Calculated properties

- amorphous SiO<sub>2</sub> with 4.1 OH/nm², reaction [C4H9O3P]H* + RuCp2 → [C4H9O3P]Ru(C5H5)* + CpH (RuCp2 = bis(cyclopentadienyl)ruthenium) at a full inhibitor layer of butylphosphonic acid (bound by BuPO3H2 + OH* → PC4H10O3* + H2O; 3.4 per nm²), less one molecule per cell,, A = 1.45 nm² per cell: r2SCAN+rVV10 (remark: one patch of a glass that a learned potential made; the slab has a lower form) reacting H-C distance at the transition state 1.42 Å, reacting Ru-O distance at the transition state 2.20 Å, reacting O-H distance at the transition state 1.19 Å, reacting Ru-C distance at the transition state (shortest of 5) 2.28 Å, reacting Ru-C distance at the transition state (longest of 5) 3.15 Å
- amorphous Si2N2O with 1.7 NH2, 3.4 OH and 3.4 NH per nm², reaction O-H* + Ru(tmm)(CO)3 → O-Ru(CO)3(tmm·H)* (Ru(tmm)(CO)3 = tricarbonyl(trimethylenemethane)ruthenium) at a full inhibitor layer of (dimethylamino)trimethylsilane (bound by SiMe3(NMe2) + H* → SiC3H9* + C2H7N; 2.5 per nm²), less one molecule per cell,, 1.18 nm² cell: r2SCAN+rVV10 (remark: one patch of a glass that a learned potential made; the slab has a lower form) reacting H-C distance at the transition state 1.27 Å, reacting Ru-O distance at the transition state 2.87 Å, reacting O-H distance at the transition state 1.46 Å, reacting Ru-C distance at the transition state 2.47 Å
- m-ZrO<sub>2</sub>(-111) hydroxylated with 4.5 bridging OH nm⁻², reaction O-H* + Ru(EtCp)2 → O-Ru(EtCp)* + EtCpH (Ru(EtCp)2 = bis(ethylcyclopentadienyl)ruthenium) at a full inhibitor layer of 3-hexyne (bound by hexyne + H* → C6H11*; 3.0 per nm²), less one molecule per cell,, A = 1.33 nm² per cell: r2SCAN+rVV10 (remark: the reference layer relaxed to a lower form) reacting H-C distance at the transition state 1.10 Å, reacting Ru-O distance at the transition state 2.80 Å, reacting O-H distance at the transition state 2.01 Å, reacting Ru-C distance at the transition state (shortest of 5) 2.18 Å, reacting Ru-C distance at the transition state (longest of 5) 2.49 Å
- bare Mo(110) slab, reaction [C6H5N]H* + GaMe3 → [C6H5N]GaMe2* + CH4 (GaMe3 = trimethylgallium) at a full inhibitor layer of aniline (bound by aniline → C6H6N* + ½ H2; 2.6 per nm²), A = 1.54 nm² per cell: r2SCAN+rVV10 reacting H-C distance at the transition state 1.45 Å, reacting Ga-N distance at the transition state 2.08 Å, reacting N-H distance at the transition state 1.36 Å, reacting Ga-C distance at the transition state 2.24 Å
- amorphous Al2O3 with 7.2 OH per nm², reaction [C6H5N]H* + AlMe2(OiPr) → [C6H5N]AlMe(OiPr)* + CH4 (AlMe2(OiPr) = isopropoxodimethylaluminium) at a full inhibitor layer of aniline (bound by aniline + OH* → C6H6N* + H2O; 4.5 per nm²), less one molecule per cell,, 1.11 nm² cell: r2SCAN+rVV10 (remark: one patch of a glass that a learned potential made; the slab has a lower form) reacting H-C distance at the transition state 1.47 Å, reacting Al-N distance at the transition state 1.95 Å, reacting N-H distance at the transition state 1.30 Å, reacting Al-C distance at the transition state 2.12 Å
- Cu2O(100) with 5.6 bridging OH per nm² (a model of copper's native oxide), reaction O-H* + Ru(tmm)(CO)3 → O-Ru(CO)3(tmm·H)* (Ru(tmm)(CO)3 = tricarbonyl(trimethylenemethane)ruthenium) at a full inhibitor layer of (dimethylamino)trimethylsilane (bound by SiMe3(NMe2) + H* → SiC3H9* + C2H7N; 2.8 per nm²), less one molecule per cell,, 1.43 nm² cell: r2SCAN+rVV10 reacting H-C distance at the transition state 1.43 Å, reacting Ru-O distance at the transition state 2.26 Å, reacting O-H distance at the transition state 1.17 Å, reacting Ru-C distance at the transition state 3.21 Å
- a-Si<sub>3</sub>N<sub>4</sub> slab terminated by NH<sub>2</sub> (4.3 nm⁻²) and NH (4.3 nm⁻²), reaction N-H* + HfCp2Me2 → N-Hf(C5H5)2Me* + CH4 (HfCp2Me2 = bis(cyclopentadienyl)dimethylhafnium) at a full inhibitor layer of acetic acid (bound by AcOH + NH2* → C2H3O2* + NH3; 4.3 per nm²), less one molecule per cell,, A = 1.16 nm² per cell: r2SCAN+rVV10 (remark: one patch of a glass that a learned potential made; the slab has a lower form) reacting H-C distance at the transition state 1.39 Å, reacting Hf-N distance at the transition state 2.68 Å, reacting N-H distance at the transition state 1.34 Å, reacting Hf-C distance at the transition state 2.47 Å
- amorphous HfO<sub>2</sub> with 6.7 OH/nm², reaction O-H* + Ru(tmm)(CO)3 → O-Ru(CO)3(tmm·H)* (Ru(tmm)(CO)3 = tricarbonyl(trimethylenemethane)ruthenium) at a full inhibitor layer of acetylacetone (enol) (bound by Hacac + OH* → C5H7O2* + H2O; 3.3 per nm²), A = 1.19 nm² per cell: r2SCAN+rVV10 (remark: a surface atom is drawn up, over an unknown barrier; an unconfirmed saddle; one patch of a glass that a learned potential made) reacting H-C distance at the transition state 1.36 Å, reacting Ru-O distance at the transition state 2.18 Å, reacting O-H distance at the transition state 1.21 Å, reacting Ru-C distance at the transition state 3.24 Å
- bare Ru(0001) slab, reaction [C6H5N]H* + Ru(dmpd)2 → [C6H5N]Ru(dmpd)* + Hdmpd (Ru(dmpd)2 = bis(2,4-dimethylpentadienyl)ruthenium) at a full inhibitor layer of aniline (bound by aniline → C6H6N* + ½ H2; 1.9 per nm²), A = 1.57 nm² per cell: r2SCAN+rVV10 (remark: a spectator ligand has slipped on or left its metal) reacting H-C distance at the transition state 1.35 Å, reacting Ru-N distance at the transition state 2.17 Å, reacting N-H distance at the transition state 1.44 Å, reacting Ru-C distance at the transition state (shortest of 5) 2.07 Å, reacting Ru-C distance at the transition state (longest of 5) 2.94 Å